compound & symmetry & system & method & remark & Pd–Se nearest-neighbour bond length for charge +1 [Å] & displacement of Pd from the lattice site in charge state +1 [Å] \\
\hline
tetragonal MgZnSe₂ & P4̄m2 & point defect Pd_Mg, ordered phase of the alloy & r2SCAN+rVV10 & this charge state isn't settled & 2.51 & 0.01 \\